DFT results

formula & case & method & remark & result \\
\hline
low-density amorphous InGaZnO$_{4}$ (5.53 g/cm³) & Zn atom (neighbours O at 1.90, 2.00, 2.02 and 2.11 Å; H at 1.78 Å; nearest metal Ga at 2.83 Å; 1.78 Å from the defect) at interstitial H (charge 0; as H on metal; nearest metals Zn at 1.8 Å, Zn at 1.8 Å, Zn at 2.5 Å, Zn at 2.6 Å and Ga at 2.8 Å) & HSE06 on r2SCAN geometries & a learned potential made the glass; the structure isn't a minimum in HSE06; the isotropic part lacks core polarization; this form is never the stable one in HSE06 & a$_{iso}$(⁶⁷Zn) -59.2 MHz; principal value of A(⁶⁷Zn) with the smallest magnitude -41.8 MHz; ⁶⁷Zn HFC tensor principal value of intermediate magnitude -62.7 MHz; ⁶⁷Zn hyperfine principal value (largest in magnitude) -73.2 MHz \\
SiH$_{2}$F on the (321) surface of molybdenum & - & rev-vdW-DF2 & this method missed its lab check & formation energy referenced to gas-phase HF, SiH$_{4}$ and H$_{2}$ -3.70 eV \\
bare Ru(0001) & reaction MoO2Cl2 → MoO2Cl* + Cl* at a full inhibitor layer of pyridine (bound by pyridine → pyridine*; 2.5 per nm²), 1.57 nm² cell & r2SCAN+rVV10 & not checked against measurements; a lower path may exist; the inhibitors move aside, over an unknown barrier; the top may be a constrained point on the way into the layer & transition-state level, with the zero of energy at the separated reactants -0.80 eV \\
tetragonal (P42/nmc) ZrO$_{2}$ co-doped with 3.12 at.% In and 3.12 at.% Nb (cation basis) & stress-free, one quasi-random Zr30InNbO64 cell & LDA & the same calculation in r2SCAN+rVV10 missed its lab check & ε$_{r}$^S (static, mean) 43.1; smallest principal value of ε$_{r}$^S (static) 20.2; intermediate principal low-frequency dielectric constant at constant strain, ionic plus electronic 54.0; largest principal low-frequency dielectric constant, clamped (fixed strain) 55.1 \\